First-principles data

Q: What does r2SCAN+rVV10 give for a gain peak (mostly the N-H stretch of hydrogen-bonded NH bonded to two Si; the higher in wavenumber of 2 such) in the infrared difference spectrum (after less before, reacting groups only, field normal to the surface, 20 cm-1 line width) of the step N-H* + SiCl4 → N-SiCl3* + HCl on β-Si3N4(0001) with surface densities of 6.0 nm⁻² for NH2 and 6.0 nm⁻² for NH (supercell cross-section 1.5 nm²) (remark: such values missed their lab check in r2SCAN+rVV10; the product may have lower forms)?
A: The harmonic normal-mode frequency is 3288 cm^-1.

Q: What does GGA-PBEsol give for the band of the C-C stretch of CH2 bonded to C and Si (mixed with the C-C stretch of CH3 bonded to C; rock of CH3 bonded to C; one mode per cell) at the reacting site after the step O-H* + Si(nPr)(OMe)3 → O-Si(nPr)(OMe)2* + MeOH on amorphous SiO2 surface with 4.1 OH groups per nm² (supercell cross-section 1.5 nm²) (remark: such values missed their lab check in r2SCAN+rVV10; one small patch, and a learned potential made the glass; another conformer than in r2SCAN+rVV10; the product may have lower forms)?
A: The harmonic normal-mode frequency is 891 cm^-1.

Task: estimate the r2SCAN+rVV10 result for the band of the antisymmetric deformation of SiH3 bonded to Si (2 modes per cell) at the reacting site after the step Si2H6(g) → SiH3* + SiH3* (at the two atoms of one dimer (bare Si and bare C)) on Si(001)-2×1 with all other surface sites capped by H (supercell cross-section 2.4 nm²) (remark: the product may have lower forms).
Answer: harmonic freq. (intensity-weighted avg.) 934 cm^-1 and harmonic frequency of the deuterated isotopologue (D replacing H) 669 cm^-1

Task: estimate the rev-vdW-DF2 result for the band of the bend of CH bonded to two C and Ru (mixed with the wag of CH2 bonded to two C; the 3rd highest in wavenumber of 7 such; one mode per cell) at the reacting site after the step Ru(chd)(CO)3 → Ru(chd)(CO)2* + CO (chd = 1,3-cyclohexadiene) on hydroxylated α-Al2O3(0001) surface with 15.3 bridging OH groups per nm² (supercell cross-section 1.4 nm²) (remark: such values missed their lab check in r2SCAN+rVV10; the product may have lower forms).
Answer: harmonic normal-mode frequency 1142 cm^-1

Task: estimate the r2SCAN+rVV10 result for the band of the O-H stretch of weakly hydrogen-bonded OH bonded to two Hf (one mode per cell) at the reacting site before the step O-H* + O-HfCl3* → (O)2HfCl2* + HCl (earlier: HfCl4 binds at O-H and loses Cl as HCl; one surface proton had also moved) on hydroxylated (001) face of monoclinic-phase HfO2 with bridge-bonded OH at an areal density of 7.6 nm⁻² (supercell cross-section 1.1 nm²) (remark: such values missed their lab check in r2SCAN+rVV10).
Answer: harmonic normal-mode frequency 3731 cm^-1 and harmonic frequency of the deuterated isotopologue (D replacing H) 2716 cm^-1

Q: What does r2SCAN+rVV10 give for a gain peak (mostly the rock of CH3 bonded to N) in the infrared difference spectrum (after less before, reacting groups only, field normal to the surface, 20 cm-1 line width) of the step Hf(NMe2)4 → Hf(NMe2)3* + NMe2* on Ru(0001) surface with a (2×2) overlayer of O in hcp hollows at 0.25 ML coverage (supercell cross-section 1.0 nm²) (remark: such values missed their lab check in r2SCAN+rVV10; the product may have lower forms)?
A: The harmonic normal-mode frequency is 1261 cm^-1.